Computed values

r²SCAN predicts that LaCoN3(0 1 0) surface [C2/m] (6.0 Å thin film) has a mean nearest-neighbor separation of 1.630 Å, a slab thickness between the outermost nuclei of 4.341 Å and a minimum nearest-neighbour distance of 1.172 Å.

HSE06@PBE predicts that CsO3Cl(11-20) surface [R3m] (6.3 Å thin film) has a theoretical band gap Eg of 6.53 eV.

LDA gives ordered Sn0.6Ge0.4 [F222] an electronic density of states near the Fermi level (within about 0.4 eV) of 0.104 states/eV per atom.

PBEsol gives MgZrRhGa [F-43m] a volume per atom of 16.7 A^3/atom.

HSE06 gives a Zn(Sn) center in Ca3PtGa3Sn2 [P31m] (1 out of 6) an electronic density of states near the Fermi level (within about 0.4 eV) of 0.297 states/eV per atom.

r²SCAN gives Ti8SiC3 [R-3m] a unit cell dimension a of 6.181 Å and a lattice parameter c of 16.12 Å.

r²SCAN predicts that Nb4VC2N3 [P3m1] has a unit cell dimension a of 2.959 Å and a lattice parameter c of 14.09 Å.

optPBE-vdW predicts that a Pd(Mo) center in A15 Mo3Pt (x_Pd = 2.08%) (remark: doubtful) has an electronic density of states near the Fermi level (within about 0.4 eV) of 1.006 states/eV per atom.

SCAN+rVV10 gives an As(N) center in AgBC4N4 [P-43m] (1 out of 16) (remark: doubtful: it includes the strain energy of another functional's geometry) a substitution energy E_sub of 2.47 eV.

r²SCAN predicts that a Zn(Ga) center in GaAl4As2Sb3 [R3m] (x_Zn = 25%) has a unit cell dimension a of 4.208 Å, a lattice parameter c of 51.96 Å, an avg. dopant–NN distance (4 neighbors) of 2.594 Å and a relative change in mean atomic volume of -0.297 %.

PET-OMat-S (machine-learned potential) predicts that a Fe(Ni) center in Ba3CaNi [R-3m] (1 out of 7) has a substitution energy E_sub of 1.80 eV.

WC gives BaTlSb(10-10) surface [P6_3mc] (4.2 Å thin film) (remark: doubtful: it includes the strain energy of another functional's geometry) a surface formation energy of 0.74 J/m2.